According to r2SCAN, the Σ57 (774)[1-10] symmetric tilt grain boundary in bcc W has a minimum W-W distance of 2.46 Å.